At the r²SCAN level, trigonal ordered In1.5Al1.5NAs2 (P3m1, trigonal) (remark: without LO-TO splitting) shows a highest zone-center phonon of 699 cm-1.

At the PET-MAD-S 1.6+D3(BJ) (machine-learned potential) level, RbNa2CuO2 (I4/mmm) (remark: without LO-TO splitting) shows a highest zone-center phonon of 615 cm-1.

According to GGA-PBEsol, orthorhombic intermetallic Ni2PtAl3 (Cmmm, orthorhombic) (on the lattice of Ni2CuAl3) (remark: without LO-TO splitting) has a highest zone-center phonon of 388 cm-1.

At the Stillinger-Weber (force field) level, rhombohedral ordered CdSe0.2Te0.8 (R3m, rhombohedral) (remark: without LO-TO splitting) shows a highest zone-center phonon of 234 cm-1.

At the r²SCAN level, trigonal scandium gallium aluminum nitride (ScGaAlN3) (P3m1, trigonal) (-1% uniaxial strain along [1-100]) (remark: without LO-TO splitting) shows a highest zone-center phonon of 730 cm-1.

At the GGA-PBEsol level, GaAl2B2As5 (R3m) (on the lattice of InAl2B2As5) (remark: without LO-TO splitting) shows a highest zone-center phonon of 599 cm-1.

At the GGA-PBEsol level, Tl3In2Cl2Br3 (Cm) (+2.4% biaxial strain in the (001) plane, other dimensions held) (remark: without LO-TO splitting) shows a highest zone-center phonon of 114 cm-1.

According to r²SCAN, hexagonal strontium gold antimonide (SrAuSb) (P-6m2, hexagonal) (remark: without LO-TO splitting) has a highest zone-center phonon of 149 cm-1.

According to SevenNet-l3i5+D3(BJ) (machine-learned potential), trigonal Ga2CdSiO6 (P-3m1, trigonal) (remark: without LO-TO splitting) has a highest zone-center phonon of 777 cm-1.

At the MACE-MPA-0 (machine-learned potential) level, trigonal intermetallic PdAu2Cu9 (P-3m1, trigonal) (remark: without LO-TO splitting) shows a highest zone-center phonon of 213 cm-1.

At the r²SCAN level, In6NP4As (R3) (+2% biaxial strain in the (0001) plane) (remark: without LO-TO splitting) shows a highest zone-center phonon of 436 cm-1.

According to HSE12s, SrIrGe2 (R-3m) (+0.75% biaxial strain in the (0001) plane) (remark: without LO-TO splitting) has a highest zone-center phonon of 198 cm-1.

According to BLYP, MgCaTe2 (P4/mmm) (remark: without LO-TO splitting) has a highest zone-center phonon of 172 cm-1.

According to N12, tetragonal YC2 (I4/mmm, tetragonal) (-1% uniaxial strain along [110]) (remark: without LO-TO splitting) has a highest zone-center phonon of 1712 cm-1.

At the r²SCAN level, orthorhombic PtGeSe (Pca21, orthorhombic) (remark: without LO-TO splitting) shows a highest zone-center phonon of 260 cm-1.

According to r²SCAN, tetragonal GdOF (P4/nmm, tetragonal) (remark: without LO-TO splitting) has a highest zone-center phonon of 530 cm-1.